compound  symmetry  system  functional  density of states within about 0.4 eV of the Fermi level [states/eV per atom]
Hf₄Nb₂TiC₇  Imm2  neutral vacancy on the Hf sublattice (site 1 of 4), 28-atom supercell  DFT-PBEsol  0.261
Ta₂VMoC₂  P3m1  W substitutional on vanadium, sublattice concentration 1/4  HISS  0.323
La₂Ir₃RhSi₄  P-4m2  -  DFT-r2SCAN  0.387
TaNb₆C₂N₅  P-6m2  -  DFT-HSE06  0.292
CuO  P4₂/mmc  -  vdW-DF  0.566
TiO  P-62m  Pd substitutional on Ti (6-fold site), sublattice concentration 1/18  DFT-PBEsol  0.289
MgY₃O  C2/m  -  DFT-r2SCAN  0.600
TiMo₃S₇Se  Pm  -  mBEEF  0.285